According to DFT-r2SCAN, Cs2Na2MgCd3Sb4 in Cm has an average bond length from Cd to its 7 closest atoms of 3.101 Å and an average bond length from Mg to its 7 closest atoms of 3.062 Å.
At the DFT-r2SCAN level, K2Na2ZnCd3Bi2Sb2 in No. 8 shows an average bond length from Cd to its 7 closest atoms of 3.116 Å and an average bond length from Zn to its 7 closest atoms of 3.079 Å.